{"formula": "Al3BN4", "sg": "P-43m, no. 215", "xc": "HSE06@PBE", "calculated energy gap [eV]": 4.67}
{"formula": "ordered Hf0.5Ti0.5SiO4", "sg": "I-4m2, no. 119", "xc": "DFT-HSE06", "calculated energy gap [eV]": 4.06}
{"formula": "perovskite KNiF3", "xc": "HSEsol", "remark": "doubtful", "calculated energy gap [eV]": 0.00, "experiment": "band gap 6.2 eV (cubic perovskite, approximate value)"}
{"formula": "MoSe2", "case": "2D form", "xc": "WC", "calculated energy gap [eV]": 1.46}
{"formula": "Ag2PbO2", "sg": "C2/c, no. 15", "case": "biaxial ε_∥ = -4.5%, (001) plane", "xc": "DFT-HSE06", "calculated energy gap [eV]": 2.13}
{"formula": "Lu4CoSn8", "sg": "Pmm2, no. 25", "case": "biaxial ε_∥ = +1%, (001) plane", "xc": "DFT-r2SCAN", "calculated energy gap [eV]": 0.00}
{"formula": "Cu3ZnSSe3", "sg": "Pm", "xc": "DFT-PBE", "calculated energy gap [eV]": 0.00}
{"formula": "SnSi3C4", "sg": "P-43m", "case": "+1% biaxial strain in the (111) plane", "xc": "GW (G0W0@PBE)", "calculated energy gap [eV]": 2.39}
{"formula": "K2NaCl3", "sg": "P-3m1, no. 164", "xc": "GW (G0W0@PBE)", "calculated energy gap [eV]": 7.86}
{"formula": "Hf3ZrO8", "sg": "C2/m", "case": "-3% biaxial strain in the (001) plane", "xc": "r²SCANh", "calculated energy gap [eV]": 5.36}
{"formula": "HfSi2Ge3", "sg": "P3m1, no. 156", "xc": "DFT-HSE06", "calculated energy gap [eV]": 0.69}
{"formula": "Sn2CGe", "sg": "P63mc, no. 186", "case": "biaxial ε_∥ = +1%, (0001) plane", "xc": "DFT-PBEsol", "calculated energy gap [eV]": 0.00}
{"formula": "Zr2CSn MAX phase", "case": "uniaxial strain ∥ [11-20]: +1.6%, transverse dimensions constant", "xc": "rev-vdW-DF2", "calculated energy gap [eV]": 0.00}
{"formula": "In2AlN3", "sg": "Cmc21, no. 36", "case": "-2.4% biaxial strain in (100), no Poisson relaxation", "xc": "revPBE+D3(BJ)", "calculated energy gap [eV]": 1.30}
{"formula": "Li3SbO4", "sg": "I4/mmm, no. 139", "case": "+2.4% biaxial strain in (001), no Poisson relaxation", "xc": "DFT-r2SCAN", "calculated energy gap [eV]": 2.34}
{"formula": "ordered Ge0.75Si0.25O2", "sg": "C2, no. 5", "case": "+1.6% biaxial strain in (010), no Poisson relaxation", "xc": "DFT-PBE", "calculated energy gap [eV]": 3.59}
{"formula": "ZnTe", "sg": "F-43m", "xc": "PBE0", "calculated energy gap [eV]": 2.79, "experiment": "band gap 2.26 eV (bulk)"}
{"formula": "Cu3In4Sn", "sg": "P4mm, no. 99", "xc": "PBE+D3(BJ)", "calculated energy gap [eV]": 0.00}
{"formula": "Sc2Pb2S5", "case": "2D form", "xc": "DFT-PBEsol", "calculated energy gap [eV]": 0.49}
{"formula": "W3MoSe2Te6", "sg": "Pm", "case": "+1% biaxial strain in the (001) plane, other dimensions held", "xc": "rVV10", "calculated energy gap [eV]": 0.00}
{"formula": "PbSn", "sg": "Pm-3m, no. 221", "xc": "WC", "calculated energy gap [eV]": 0.00}
{"formula": "Sn2BiTaO6", "sg": "Amm2, no. 38", "xc": "WC", "calculated energy gap [eV]": 2.29}
{"formula": "SrPb", "sg": "Cmcm, no. 63", "xc": "LAK", "calculated energy gap [eV]": 0.00}
{"formula": "SnWO5", "sg": "I4mm, no. 107", "case": "6 GPa", "xc": "HSE06@PBE", "calculated energy gap [eV]": 3.92}
{"formula": "CdSnO2", "sg": "P4mm, no. 99", "xc": "DFT (LDA)", "calculated energy gap [eV]": 0.49}
{"formula": "ZrSnS2Se2", "case": "sheet", "xc": "DFT-HSE06", "remark": "doubtful: so small a gap may close between the k-points", "calculated energy gap [eV]": 0.05}
{"formula": "ZrNb2MoN4", "sg": "Cm", "case": "+1% biaxial strain in the (100) plane", "xc": "DFT-r2SCAN", "calculated energy gap [eV]": 0.00}
{"formula": "Na2WO4", "sg": "Cmcm, no. 63", "xc": "B3LYP", "calculated energy gap [eV]": 6.34}
{"formula": "LiNbO3-type InFeO3", "sg": "R3c, no. 161", "xc": "DFT (LDA)", "remark": "not the ground state", "calculated energy gap [eV]": 0.00}
{"formula": "LiGaIr4O8", "sg": "F-43m, no. 216", "case": "constrained to the LiInIr4O8 lattice", "xc": "DFT (LDA)", "calculated energy gap [eV]": 0.00}
{"formula": "Al3As2Sb", "sg": "P3m1, no. 156", "xc": "HSE06@PBE", "calculated energy gap [eV]": 1.34}
{"formula": "ZrGeSi2O8", "sg": "C2/m, no. 12", "case": "+2.4% biaxial strain in (001), no Poisson relaxation", "xc": "DFT (LDA)", "calculated energy gap [eV]": 2.65}